Calculated properties

Calculations on HfPd3Au2 [#65] with DFT-HSE06 yield a computed band gap of 0.00 eV.

Calculations on CsCu2RhCl6 [#148] (at a pressure of 6 GPa) with DFT-r2SCAN yield a volume of 22.7 Å³/atom.

With DFT-HSE06, we obtain for SrNiSeO6 [#149] (at a pressure of 4 GPa) a computed smallest direct gap of 3.187 eV.

With DFT-PBEsol, we obtain for InAsO3 [#160] an elastic Debye temperature of 285.2 K.